{"formula": "Fe5Mn", "sg": "Cm", "xc": "r2SCAN with spin–orbit coupling", "orbital moments (spins along [0.39 0 1], Mn) [μB]": 0.001, "orbital moments (spins along [3 0 −2], Mn) [μB]": 0.002}
{"formula": "CaIr3Si7", "sg": "R-3c", "case": "193Ir Mössbauer spectrum", "xc": "r2SCAN", "quadrupole splitting (Ir) [mm/s]": -0.93, "field gradient Vzz (Ir) [×10²¹ V/m²]": -5.27, "field gradient's asymmetry (Ir)": 0.95}